First-principles data

a free-standing (011) film of 8 cation layers cut from antipolar orthorhombic (Pbca) Hf0.5Zr0.5O2, indexed on a 10.0 × 5.2 × 5.1 Å cell, Hf and Zr in alternate planes, with 6 H2O taken up on each face per 73 Å² cell by one-shot HSE06 on r²SCAN+rVV10 orbitals and geometries (remark: the same calculation in r2SCAN+rVV10 missed its lab check) → surface formation energy (mean of both faces, relative to the crystal and free H2O at 0 K) -0.07 J/m^2, mean H$_2$O uptake energy per molecule, relative to the adsorbate-free film (negative if downhill) -1.339 eV
Pbcn SnO$_2$ (110) slab model (α-PbO$_2$ prototype, 2 cation layers, no substrate), indexed on a 4.7 × 5.7 × 5.2 Å cell, bare by one-shot HSE06 on r²SCAN+rVV10 orbitals and geometries (remark: not checked against measurements) → surface formation energy (mean of both faces) 1.31 J/m^2, relative energy E$_{rel}$ (bulk P42/mnm rutile = 0) 855.9 meV per cation, relative energy of the corresponding bulk phase (bulk rutile, P42/mnm, taken as zero) 59.5 meV per cation